orthorhombic HfZrSi₂O₈ (Immm, No. 71) by LAK → formation enthalpy -3.15 eV per atom